First-principles data

With WC, we obtain for the (001) surface of rutile CrO2 (space group P42/mnm) (7.3 Å film) an electron affinity of 6.23 eV.

Calculations on the (100) monoclinic gallium oxide surface (12.1 Å thick) with DFT-r2SCAN yield an ionization energy of 7.39 eV.

With PBE0@PBE, we obtain for a neutral O interstitial in K2ZrO3 (space group Pnma) (24-atom cell) a computed widest gap near the Fermi level of 6.156 eV and a computed gap between filled and empty levels of 6.156 eV.

With MACE-MPA-0 (machine-learned potential), we obtain for the (001) ε-iron monosilicide surface (13.3 Å thick) a surface energy of 2.08 J/m².